formula & case & theory & remark & Gibbs energy of reaction at 25 °C [kJ/mol] \\
\hline
the aqueous reaction H2O + Zn(OH)(OGa(OH)2(H2O))(H2O)2 → Ga(OH)3(H2O) + Zn(OH)2(H2O)2 & undissociated molecules at 1 mol/L in pure water, no explicit solvent & LC-ωPBE-D3(BJ)/SMD//B3LYP-D4 & checked against only a few measurements & 67.1 \\
solution reaction HCl + As(OH)2(OAs(OH)2) → AsCl(OH)2 + As(OH)3 (solvent: water) & undissociated molecules at 1 mol/L in pure water, no explicit solvent & ωB97M-V/C-PCM//B3LYP-D4 & checked against only a few measurements & -27.7 \\
formation of H2O and Ge(OH)(GeH3)(SiH3)(OGeH3) from H2O2 and Ge(OH)(GeH3)2(SiH3) in aqueous solution & undissociated molecules at 1 mol/L in pure water, no explicit solvent & r2SCAN-D4/SMD//B3LYP-D4 & checked against only a few measurements & -355.4 \\
formation of SiF(OH)3 and SiH4 from H2O and SiF(OH)2(SiH3) in aqueous solution & undissociated molecules at 1 mol/L in pure water, no explicit solvent & LC-ωPBE-D3(BJ)/SMD//B3LYP-D4 & checked against only a few measurements & -114.3 \\
formation of SiH3F and SiH2(OH)2 from H2O and SiH2(OH)(SiH2F) in aqueous solution & undissociated molecules at 1 mol/L in pure water, no explicit solvent & ωB97M-V/C-PCM//B3LYP-D4 & checked against only a few measurements & -131.6 \\
solution reaction HCl + Zr(OH)3(OZr(OH)3) → ZrCl(OH)3 + Zr(OH)4 (solvent: water) & undissociated molecules at 1 mol/L in pure water, no explicit solvent & ωB97M-V/C-PCM//B3LYP-D4 & checked against only a few measurements & -39.5 \\
the aqueous reaction HF + Si(OH)(SiH3)2(SnH3) → SiF(OH)(SiH3)(SnH3) + SiH4 & undissociated molecules at 1 mol/L in pure water, no explicit solvent & DLPNO-CCSD(T)/CBS//B3LYP-D4 plus ωB97M-V/SMD solvation & checked against only a few measurements; the continuum hydrates HF too weakly & -123.6 \\
the aqueous reaction CH3COOH + Si(CH3)(OSiH3)3 → Si(CH3)(OSiH3)2(OC(O)(CH3)) + SiH3(OH) & undissociated molecules at 1 mol/L in pure water, no explicit solvent & r2SCAN-D4/SMD//B3LYP-D4 & checked against only a few measurements & 25.2 \\